In3Se4 in R-3m (at 2 GPa) was studied in rVV10, where its density of states within about 0.2 eV of the Fermi level equals 0.185 states/eV per atom.
MnAuCoGe in F-43m (constrained to the MnRhCoGe lattice) was studied in r2SCAN+SOC, where its density of states within about 0.2 eV of the Fermi level equals 0.595 states/eV per atom, its largest spin moment on one atom equals 3.751 μB and its largest orbital moment on one atom, in size equals 0.047 μB.
TaCo in Pm-3m (-1% isotropic strain within the (001) plane) was studied in SOGGA (remark: not the ground state), where its density of states within about 0.2 eV of the Fermi level equals 1.394 states/eV per atom, its mean Fermi velocity equals 2.608 10⁵ m/s, its spin polarisation near the Fermi level equals -8.80 %, its largest spin moment on one atom equals 1.150 μB, its magnetocrystalline anisotropy (positive for an easy axis) equals 0.255 meV/atom and its magnetocrystalline anisotropy per volume (positive for an easy axis) equals 2.935 MJ/m³.
Within MS2, rock-salt ThN in Fm-3m is found to have a density of states within about 0.2 eV of the Fermi level of 0.460 states/eV per atom and a mean Fermi velocity of 7.487 10⁵ m/s.
Within r2SCAN, V6WSi in Pm-3 is found to have a density of states within about 0.2 eV of the Fermi level of 0.746 states/eV per atom, a shear modulus (Hill average) of 83.51 GPa, a Young's modulus (Hill average) of 221.1 GPa, an elastic constant C11 of 316.1 GPa, an elastic constant C12 of 155.6 GPa and an elastic constant C44 of 85.76 GPa.
PdPt5Ge3 in Amm2 was studied in r2SCAN, where its density of states within about 0.2 eV of the Fermi level equals 0.210 states/eV per atom.
Within LAK, CaCo2Si2 in I4/mmm is found to have a density of states within about 0.2 eV of the Fermi level of 0.319 states/eV per atom.
Within WC, TiPd2 in I4/mmm (uniaxially strained by +3% along [100], zero transverse strain) is found to have a density of states within about 0.2 eV of the Fermi level of 0.705 states/eV per atom and a mean Fermi velocity of 3.207 10⁵ m/s.
Pd4InSn2Sb in I4/mmm (constrained to the Au4InSn2Sb lattice) was studied in HSE06 (remark: doubtful), where its density of states within about 0.2 eV of the Fermi level equals 0.545 states/eV per atom.
Within r2SCAN+SOC, MnZn in P4/mmm is found to have a density of states within about 0.2 eV of the Fermi level of 0.462 states/eV per atom, a largest spin moment on one atom of 3.792 μB and a largest orbital moment on one atom, in size of 0.001 μB. In experiments on Mn0.50Zn0.50 (alloy, β1, CsCl type, Pm-3m), the ordered moment is 3.4 μB (for Mn, canted, total Mn moment, neutron diffraction).
ordered Cd0.5Zn0.5Se in Amm2 was studied in PBEsol, where its density of states within about 0.2 eV of the Fermi level equals 0.148 states/eV per atom.
Within HSE06, Sn3Te4 in R-3m (-0.75% isotropic strain within the (0001) plane) is found to have a density of states within about 0.2 eV of the Fermi level of 0.179 states/eV per atom.
Within OFR2, Y4Ni3Pt in P4/mmm (constrained to the Y4Rh3Pt lattice) is found to have a density of states within about 0.2 eV of the Fermi level of 0.650 states/eV per atom.
ZrWTi3C5 in R3m was studied in PBEsol, where its density of states within about 0.2 eV of the Fermi level equals 0.265 states/eV per atom.
La2Cu2AlInGa4 in Pmm2 (on the lattice of La2Au2AlInGa4) was studied in PBEsol, where its density of states within about 0.2 eV of the Fermi level equals 0.308 states/eV per atom, its shear modulus (Hill average) equals 41.02 GPa, its Young's modulus (Hill average) equals 100.2 GPa, its Poisson's ratio (Hill average) equals 0.222, its longitudinal speed of sound in a polycrystal equals 4.176 km/s and its transverse speed of sound in a polycrystal equals 2.497 km/s.
hexagonal WN in P-6m2 was studied in WC, where its density of states within about 0.2 eV of the Fermi level equals 0.508 states/eV per atom and its mean Fermi velocity equals 7.141 10⁵ m/s.
Within OFR2, NbWMo in C2/m (remark: doubtful: the average over energy may be far from the value at the Fermi level itself, and can even change the other way) is found to have a density of states within about 0.2 eV of the Fermi level of 0.493 states/eV per atom.
Y2CoPdC in P4/mmm (-1% isotropic strain within the (001) plane) was studied in BEEF-vdW, where its density of states within about 0.2 eV of the Fermi level equals 0.507 states/eV per atom, its energy relative to the unstrained cell equals 2.970 meV/atom and its mean in-plane stress, positive in tension equals -2.603 GPa.
Within OFR2, delta-TaN in Fm-3m is found to have a density of states within about 0.2 eV of the Fermi level of 0.416 states/eV per atom and a mean Fermi velocity of 9.788 10⁵ m/s.
Pt4Ag3 in R3 was studied in PBEsol, where its density of states within about 0.2 eV of the Fermi level equals 0.726 states/eV per atom.
Pd2Au3CuIn3 in P-62m (at 5 GPa) was studied in vdW-DF3-opt1, where its density of states within about 0.2 eV of the Fermi level equals 0.318 states/eV per atom.
Sc5Sb in Cmmm was studied in LDA, where its density of states within about 0.2 eV of the Fermi level equals 1.690 states/eV per atom.
Co7Ag in Fmm2 was studied in PBEsol, where its density of states within about 0.2 eV of the Fermi level equals 0.942 states/eV per atom, its spin polarisation near the Fermi level equals -66.58 % and its largest spin moment on one atom equals 1.618 μB.
Within PBEsol, HfSc2Zn3 in P4/mmm is found to have a density of states within about 0.2 eV of the Fermi level of 0.907 states/eV per atom, a shear modulus (Hill average) of 45.98 GPa, a Young's modulus (Hill average) of 118.9 GPa, an elastic constant C11 of 122.8 GPa, an elastic constant C12 of 83.06 GPa and an elastic constant C13 of 81.67 GPa.
Within PBEsol, D022 NbNi3 (-0.75% isotropic strain within the (001) plane) is found to have a density of states within about 0.2 eV of the Fermi level of 0.409 states/eV per atom, a mean Fermi velocity of 4.078 10⁵ m/s, an energy relative to the unstrained cell of 1.646 meV/atom and a mean in-plane stress, positive in tension of -2.683 GPa.
Gd2Zn2Cu in C2/m was studied in PBEsol+SOC, where its density of states within about 0.2 eV of the Fermi level equals 0.979 states/eV per atom, its largest spin moment on one atom equals 6.831 μB and its largest orbital moment on one atom, in size equals 0.088 μB.
Within WC, Sc5Ag4Sn in P4/mmm (remark: doubtful: the average over energy may be far from the value at the Fermi level itself, and can even change the other way) is found to have a density of states within about 0.2 eV of the Fermi level of 0.924 states/eV per atom.
Within LDA, HfMoS2Te2 in P-6m2 is found to have a density of states within about 0.2 eV of the Fermi level of 0.496 states/eV per atom.
CuAl6 in C2/m (at 10 GPa) was studied in r2SCAN, where its density of states within about 0.2 eV of the Fermi level equals 0.287 states/eV per atom.
Within r2SCAN, Sn5Pb3Si2 in Imm2 (on the lattice of Sn5Ge3Si2) is found to have a density of states within about 0.2 eV of the Fermi level of 0.054 states/eV per atom.
Within SCAN+rVV10, Ir4Zn3Sn in I4/mmm is found to have a density of states within about 0.2 eV of the Fermi level of 0.231 states/eV per atom.
Cr2Mn in C2/m (-1.5% biaxial strain in the (010) plane) was studied in r2SCAN, where its density of states within about 0.2 eV of the Fermi level equals 1.090 states/eV per atom, its energy relative to the unstrained cell equals 9.115 meV/atom and its mean in-plane stress, positive in tension equals -8.961 GPa.